DFT results

PET-MAD-S 1.6 (machine-learned potential) gives ordered In₀.₅Al₀.₅P₀.₅Sb₀.₅ [P222₁] (remark: without LO-TO splitting) a maximum zone-center phonon frequency (no LO-TO splitting) of 367 cm-1.